{"compound": "RaCu2Cl6", "space_group": "No. 71", "method": "r2SCAN meta-GGA", "remark": "doubtful: it relaxed to a cell whose proportions differ from the given one's by over 8%", "bulk elastic modulus [GPa]": 34}
{"compound": "Cd2HgZnTe4", "space_group": "No. 156", "method": "DFT-LDA", "bulk elastic modulus [GPa]": 47}
{"compound": "Ba2SrIn2P4", "space_group": "No. 12", "method": "DFT (PBEsol)", "bulk elastic modulus [GPa]": 45}
{"compound": "BiSb7", "space_group": "No. 160", "method": "DFT-LDA", "bulk elastic modulus [GPa]": 44}